| formula | symmetry | case | method | remark | result |
|---|---|---|---|---|---|
| MgAl2O4 spinel | Fd-3m, cubic | Re(Mg) defect | DD-RSH-CAM | this charge state isn't settled | distance between Re and its nearest neighbor O in the -1 charge state 1.93 Å; Re off-site displacement, q = -1 0.50 Å; distance between Re and its nearest neighbor O in the -2 charge state 1.93 Å; Re off-site displacement, q = -2 0.69 Å |
| Al(C2H5)3* → Al(C2H5)2* + C2H5* on the Al/Ni-terminated NiAl(110) surface with 12.8 preadsorbed Al atoms/nm² | - | 0.94 nm² surface supercell | optB88-vdW//rev-vdW-DF2 | the same calculation in rev-vdW-DF2 missed its lab check on clean surfaces' barriers; no saddle, as the path falls straight to the products; the top lies below the separated reactants or products | E_max(proposed path) − E(gas-phase reactant) -1.42 eV |
| Ir(EtCp)(cod) adsorbed on Ir(111) precovered with 0.6 (EtCp) per nm² | - | 1.61 nm² cell, cod: 1,5-cyclooctadiene | r²SCAN+rVV10//rev-vdW-DF2 | the same calculation in rev-vdW-DF2 missed its lab check on clean surfaces | binding energy to the surface (negative if bound) -1.58 eV |
| single Ta atom on freestanding pristine monolayer 1H-WS2 | - | - | rev-vdW-DF2 on r²SCAN+rVV10 geometries | not checked against measurements; a trap on the path costs more to leave; assumes that the spin changes freely | through-sheet diffusion barrier from where the atom lands 1.89 eV |
| free pair of neutral copper and lead atoms | - | most stable electronic state found, E = 0 for the dissociated atoms | scalar-relativistic PBE0 | not checked against measurements; lacks spin-orbit coupling, which matters here | interaction energy ΔE_int at 1.6 Å 12.00 eV; interaction energy ΔE_int at 1.8 Å 3.623 eV; interaction energy ΔE_int at 2 Å 0.081 eV; interaction energy ΔE_int at 2.2 Å -1.336 eV |
| Ta(HCl)NCl3* → TaNCl3* + HCl* on the N-terminated ε-TaN(10-11) surface | - | - | RPBE//rev-vdW-DF2 | the barrier may be far too high, as the path may not begin at the reactant's lowest pose; no saddle, as the path falls straight to the products; a reactant or product has no intact minimum; further bonds break past the saddle | Ea along the proposed path (from the adsorbed reactant) 0.77 eV |
| anatase TiO2 | I41/amd | N on O's site, charge 0, spin 1/2, about C2v symmetry, nucleus: O with 3 Ti at 1.93 to 1.99 Å, 2.75 Å from the atom with the most spin, mean of 4 alike | r²SCAN on HSE06 geometries | this charge is never the stable one; in a test radical the isotropic part was over 25% off the all-electron value | isotropic ¹⁷O hyperfine constant A_iso -12.3 MHz; ¹⁷O axial hyperfine parameter b with A∥ = a + 2b -6.51 MHz |
| amorphous HfSiO4 | - | one Ne atom, at one cell's lowest site, centred 3.21 Å from the nearest atom of the undisturbed glass, closest contact Ne to O 3.21 Å, at rest | r²SCAN+rVV10 | a learned potential made the glass | highest harmonic vibrational wavenumber of the guest in the rigid glass 50 cm-1; 2nd largest harmonic wavenumber of the guest species with the host immobilized 40 cm-1 |
| SiH4 adsorbed on Si/Ti-terminated Ti5Si3(0001) | - | - | detailed balance with unit sticking on optB88-vdW//rev-vdW-DF2 | the same calculation in rev-vdW-DF2 missed its lab check on binding energies; the program warned about an electronic state | lg(k_des/s⁻¹) at T = 200 °C -7.5; lg(k_des/s⁻¹) at T = 300 °C -3.3; lg(k_des/s⁻¹) at T = 400 °C -0.4 |
| polar orthorhombic (Pca21) ZrO2 with N on 3.12% of the anion sites and H on 3.12% of the anion sites | - | fully relaxed Zr32O60N2H2 supercell | HSE06 | not checked against measurements | computed electronic band gap (counting any defect levels) 4.8 eV |
| reaction TiCl4* + Al* → TiCl3* + AlCl* on Al-terminated γ-TiAl(110) | - | - | r²SCAN+rVV10//rev-vdW-DF2 | the same calculation in rev-vdW-DF2 missed its lab check; the saddle is only one stage's, and another may be higher; DFT didn't follow the whole path; the slab's lower magnetic state isn't used | activation barrier from reactants adsorbed at infinite separation 0.22 eV |
| Si(100)-(2×1), with one H on each dimer atom | - | dichlorobis(cyclopentadienyl)hafnium adsorbed, 1.18 nm² cell | transition-state theory on ωB97M-V//r²SCAN+rVV10 | not checked against measurements | log10 of the molecular desorption rate constant in s⁻¹ at 150 °C 10.0; log10 of the molecular desorption rate constant in s⁻¹ at 250 °C 11.5; log10 of the molecular desorption rate constant in s⁻¹ at 350 °C 12.4; log10 of the molecular desorption rate constant in s⁻¹ at 450 °C 13.1 |
| the reaction Ta(N(CH3)2)5(g) + 2 SiCl4(g) + 3/2 H2(g) → TaSi2(s) + 5 HCN(g) + 5 CH4(g) + 8 HCl(g) | - | - | optB88-vdW//rev-vdW-DF2 | this method missed its lab check, putting depositions too far uphill | electronic energy change of the reaction, ΔE 12.58 eV; reaction free energy ΔG(T = 200 °C, pi = 1 bar for each gas) 1.66 eV; reaction free energy ΔG(T = 300 °C, pi = 1 bar for each gas) -0.35 eV; reaction free energy ΔG(T = 400 °C, pi = 1 bar for each gas) -2.35 eV |
| aqueous Si-Si bond oxidation reaction SiH(SiH3)(OH)-SiH3 + H2O2 (cluster model of silicon) | - | single-step oxidation in 1 M etchant, 3 extra water molecules treated explicitly | ωB97M-V/C-PCM//B3LYP-D4 | this method missed its lab check; a lower path may exist | Gibbs free energy of activation ΔG‡ at 25 °C for the greatest climb from the reactants or any previously reached minimum 111.1 kJ mol⁻¹; log10 of the Eyring rate constant per bond (s⁻¹) at 25 °C and 1 M etchant -6.7 |
| gaseous i-C3F7I | - | name: heptafluoro-2-iodopropane | binary-encounter-Bethe (BEB) theory on Hartree-Fock orbitals with an ωB97M-V threshold | not checked against measurements | peak value of the total electron ionisation cross-section Q_ion 14.4 Å²; electron energy at the ionization cross section maximum 102 eV |
| a free-standing (111) film of 5 cation layers cut from polar orthorhombic (Pca21) HfO2 | - | polar axis c, with 2 × (O replaced by 2 F) on each face per 45 Å² cell | LDA on r²SCAN+rVV10 geometries | not checked against measurements | relative energy of the parent bulk polymorph, referenced to bulk monoclinic P21/c 48.6 meV per cation |